Task: estimate the PBEsol result for a tetragonal Ca2Au2Pb(100) slab [#127] (t_film = 11.9 Å).
Answer: mean distance to the nearest neighbour 2.919 Å, distance between the film's outermost nuclei 10.16 Å and shortest distance between two atoms 2.820 Å

Task: estimate the PBE result for a trigonal Al2InN3(10-10) slab [#164] (t_film = 10.5 Å).
Answer: mean distance to the nearest neighbour 1.968 Å, distance between the film's outermost nuclei 9.581 Å and shortest distance between two atoms 1.839 Å

Q: What does PBEsol give for the (11-20) surface of In2NAs [P3m1] (3.9 Å film)?
A: The mean distance to the nearest neighbour is 2.184 Å, the distance between the film's outermost nuclei is 3.200 Å and the shortest distance between two atoms is 2.049 Å.

Q: What does PBE give for an orthorhombic TiTaGe2(010) slab [#38] (t_film = 7.6 Å)?
A: The mean distance to the nearest neighbour is 2.650 Å, the distance between the film's outermost nuclei is 5.965 Å and the shortest distance between two atoms is 2.620 Å.

Q: What does r2SCAN give for the (010) surface of In2GaSb3 [Imm2] (20.3 Å film)?
A: The mean distance to the nearest neighbour is 2.726 Å, the distance between the film's outermost nuclei is 18.53 Å and the shortest distance between two atoms is 2.657 Å.

Q: What does PBE give for an orthorhombic TaVO5(100) slab [#31] (t_film = 3.8 Å)?
A: The mean distance to the nearest neighbour is 1.758 Å, the distance between the film's outermost nuclei is 2.629 Å and the shortest distance between two atoms is 1.622 Å.

Task: estimate the PBE result for a (11-20)-cut slab of TaN (≈10 Å thick, Ta → Nb substitution at the outermost Ta sites).
Answer: mean distance to the nearest neighbour 2.177 Å, height between the outermost atoms 8.691 Å and distance from a replaced site to the nearest atom of the rest of the film 2.074 Å

Q: What does PBEsol give for a trigonal Al3AsSb2(11-20) slab [#156] (t_film = 10.6 Å)?
A: The mean distance to the nearest neighbour is 2.551 Å, the distance between the film's outermost nuclei is 9.284 Å and the shortest distance between two atoms is 2.427 Å.

Task: estimate the PBE result for the (001) surface of InNbO4 [P2/c] (5.2 Å film).
Answer: mean distance to the nearest neighbour 1.915 Å, distance between the film's outermost nuclei 4.310 Å and shortest distance between two atoms 1.814 Å

Q: What does PBEsol give for the (110) surface of Hf3AlN [Cmcm] (12.6 Å film)?
A: The mean distance to the nearest neighbour is 2.300 Å, the distance between the film's outermost nuclei is 11.36 Å and the shortest distance between two atoms is 2.043 Å.

Q: What does PBEsol give for an orthorhombic Ni2GaBi(010) slab [#26] (t_film = 12.0 Å)?
A: The mean distance to the nearest neighbour is 2.427 Å, the distance between the film's outermost nuclei is 10.62 Å and the shortest distance between two atoms is 2.366 Å.

Q: What does PBEsol give for the (11-20) surface of MgHgZnTe3 [P3m1] (9.0 Å film)?
A: The mean distance to the nearest neighbour is 2.673 Å, the distance between the film's outermost nuclei is 7.452 Å and the shortest distance between two atoms is 2.583 Å.